Calculated properties

[ωB97M-V//r²SCAN+rVV10] amorphous HfO2 with 6.7 OH per nm², reaction O-[C3H9Si]* + GaCl3 → O-GaCl2* + [C3H9Si]Cl at a full inhibitor layer of (dimethylamino)trimethylsilane (bound by SiMe3(NMe2) + H* → SiC3H9* + C2H7N; 2.5 per nm²), 1.19 nm² cell (remark: not checked against measurements; one patch of a glass that a learned potential made): ΔE_TS (vs. separated reactants) = -0.08 eV, energy barrier with respect to the adsorbed state = 2.01 eV, reaction energy from the separated reactants to the adsorbed products = -1.50 eV, reaction energy from the separated reactants to the separated products = -1.08 eV
[HSE06-D3(BJ)//r²SCAN+rVV10] rutile SnO2(110) terminated by 4.7 terminal and 4.7 bridging OH groups per nm², reaction O-[C3H9Si]* + Ru(EtCp)2 → O-Ru(EtCp)* + [C3H9Si]EtCp (Ru(EtCp)2 = bis(ethylcyclopentadienyl)ruthenium) at a full inhibitor layer of (dimethylamino)trimethylsilane (bound by SiMe3(NMe2) + H* → SiC3H9* + C2H7N; 2.3 per nm²), less one molecule per cell,, 1.29 nm² cell (remark: not checked against measurements; a higher saddle may lie on the way; from a constrained structure, not a true saddle; may be too low, as electrons probably enter the slab's coarsely sampled conduction band; sensitive to the slab's thickness; the true top may be higher): ΔE_TS (vs. separated reactants) = 2.87 eV
[optB88-vdW//r²SCAN+rVV10] bare noncrystalline Al2O3, reaction HfCl4 → HfCl3* + Cl* at a full inhibitor layer of aniline (bound by aniline → C6H6N* + H*; 2.7 per nm²), 1.11 nm² cell (remark: not checked against measurements; one patch of a glass that a learned potential made): ΔE_TS (vs. separated reactants) = 0.65 eV, energy barrier with respect to the adsorbed state = 2.01 eV, E_TS(inhibited) − E_TS(uninhibited), each at its best site = 3.08 eV
[optB88-vdW//r²SCAN+rVV10] wurtzite CoO(0001) with 5.7 bridging OH per nm² (a model of native cobalt oxide), reaction MoO2Cl2 → MoO2Cl2* (between the inhibitors) at a full inhibitor layer of 3-hexyne (bound by hexyne + H* → C6H11*; 2.8 per nm²), less one molecule per cell,, 1.40 nm² cell (remark: not checked against measurements; a lower path may exist; a surface atom is drawn up, over an unknown barrier; the reference layer relaxed to a lower form; the top may be a constrained point on the way into the layer; this method nearly closes the oxide's gap): ΔE_TS (vs. separated reactants) = -0.27 eV, energy barrier with respect to the adsorbed state = 1.93 eV